{"compound": "cesium lead cobalt hydride (CsPbCoH6)", "space_group": "Cm, monoclinic", "method": "PBEsol", "⟨d_NN⟩ (Cs site, 9-fold coordination) [Å]": 2.938}